Calculated properties

Task: estimate the PBEsol result for N substituting for O in Cs2UO2Cl4 in C2/m (12.5% N).
Answer: total spin moment m$_s$ of the cell 1 μ_B

Q: What does PBEsol give for a substitutional As impurity at the O site in B1 barium oxide (1 out of 16)?
A: The total spin moment m$_s$ of the cell is 1 μ_B and the max. atomic spin moment m$_s$ is 0.497 μ_B.

Task: estimate the r2SCAN+rVV10 result for a substitutional vanadium impurity at the Si site in tetragonal silicon disulfide (1 out of 8).
Answer: total spin moment m$_s$ of the cell 1 μ_B and max. atomic spin moment m$_s$ 0.977 μ_B

Task: estimate the optB88-vdW result for a substitutional Cs impurity at the Ba site in barium tungsten oxide Ba$_3$W$_2$O$_9$ in R$\bar{3}$c, No. 167 (1 out of 6).
Answer: total spin moment m$_s$ of the cell 0.997 μ_B and max. atomic spin moment m$_s$ 0.531 μ_B

Task: estimate the PBEsol result for a substitutional Cu impurity at the Si site (site 2 of 2) in α-strontium metasilicate (1 out of 6).
Answer: total spin moment m$_s$ of the cell 3 μ_B and max. atomic spin moment m$_s$ 0.982 μ_B

Task: estimate the r2SCAN+rVV10 result for a neutral Te-on-Cr antisite in CsCrTe2 in R-3m (28-atom cell).
Answer: total spin moment m$_s$ of the cell 19 μ_B and max. atomic spin moment m$_s$ 3.425 μ_B

Q: What does HSE06 give for S substituting for O (site 3 of 11) in Magnéli phase Ti6O11 in P-1 (1 in 22)?
A: The total spin moment m$_s$ of the cell is 4 μ_B and the max. atomic spin moment m$_s$ is 0.760 μ_B.

Task: estimate the PBEsol result for a substitutional Cu impurity at the Pt site (next to 4 Mn and 8 Pt) in intermetallic YMnPt$_6$ in P4/mmm, No. 123 (1 out of 24) (remark: doubtful).
Answer: total spin moment m$_s$ of the cell 16.53 μ_B

Q: What does BEEF-vdW give for P substituting for O (site 3 of 3) in SrTeO3 in P21/c (1 in 24)?
A: The total spin moment m$_s$ of the cell is 1 μ_B and the max. atomic spin moment m$_s$ is 0.265 μ_B.

Q: What does r2SCAN give for a neutral Al vacancy (site 1 of 3) in scandium aluminum nitride Sc$_4$Al$_3$N$_7$ in Cm, No. 8 (simulation box of 42 atoms) (remark: doubtful: the moment doesn't fit the electron count, so bands are partly filled on this k-mesh)?
A: The total spin moment m$_s$ of the cell is 2.036 μ_B and the max. atomic spin moment m$_s$ is 0.312 μ_B.

Q: What does MS1 give for a neutral P vacancy in LaPSe in Pnma, No. 62 (simulation box of 24 atoms)?
A: The total spin moment m$_s$ of the cell is 0.999 μ_B and the max. atomic spin moment m$_s$ is 0.117 μ_B.

Task: estimate the PBEsol result for a substitutional Cu impurity at the Ni site in 2H-barium nickelate (1 out of 6).
Answer: total spin moment m$_s$ of the cell 1 μ_B and max. atomic spin moment m$_s$ 0.394 μ_B

Task: estimate the r2SCAN+rVV10 result for a substitutional Fe impurity at the Al site in chalcopyrite silver aluminium selenide (1 out of 8).
Answer: total spin moment m$_s$ of the cell 5 μ_B and max. atomic spin moment m$_s$ 3.680 μ_B

Q: What does r2SCAN give for a neutral As vacancy (site 6 of 6) in Al$_7$PAs$_6$ in R3m, No. 160 (simulation box of 42 atoms)?
A: The total spin moment m$_s$ of the cell is 1 μ_B and the max. atomic spin moment m$_s$ is 0.086 μ_B.

Q: What does PBEsol give for a substitutional Cd impurity at the Al site in strontium aluminum niobium oxide SrAlNbO$_5$ in C2/c, No. 15 (1 out of 4)?
A: The total spin moment m$_s$ of the cell is 1 μ_B and the max. atomic spin moment m$_s$ is 0.178 μ_B.

Task: estimate the TASK result for a substitutional In impurity at the Mn site in a sheet of HMnCl$_3$ (1 out of 6) (remark: not the ground state).
Answer: total spin moment m$_s$ of the cell 26 μ_B and max. atomic spin moment m$_s$ 4.636 μ_B